Computed values

compound & symmetry & case & theory & result \\
\hline
Cu2CdGeSeTe3 & Cm & +0.75% biaxial strain in the (001) plane & r2SCAN & lowest optical phonon frequency at Γ (imaginary shown as negative) 44.91 cm^-1 \\
IrPdCuGa & F-43m & at 5 GPa & PBEsol & lowest optical phonon frequency at Γ (imaginary shown as negative) 156.5 cm^-1 \\
Ag2CdZrS4 & I-42m & - & PET-MAD-S 1.6+D3(BJ) (machine-learned potential) & lowest optical phonon frequency at Γ (imaginary shown as negative) 35.09 cm^-1 \\
Zr3Co4Ge4 & Immm & - & PBEsol & lowest optical phonon frequency at Γ (imaginary shown as negative) 94.52 cm^-1 \\
In4As3Bi & P-43m & - & GAM & lowest optical phonon frequency at Γ (imaginary shown as negative) 42.67 cm^-1 \\
CdSc2Se4 & P-42m, #111 & - & r2SCAN & lowest optical phonon frequency at Γ (imaginary shown as negative) 51.86 cm^-1; relative permittivity εr (electronic contribution, averaged over directions) 5.556; zero-frequency electronic refractive index (directional average) 2.357; linear birefringence (e-ray index minus o-ray index) -0.051 \\
Nb2TaMo & Cmm2, #35 & - & MACE-MPA-0 (machine-learned potential) & lowest optical phonon frequency at Γ (imaginary shown as negative) 75.31 cm^-1 \\
YZnSn2 & P4/nmm, #129 & - & r2SCAN & lowest optical phonon frequency at Γ (imaginary shown as negative) 50.40 cm^-1 \\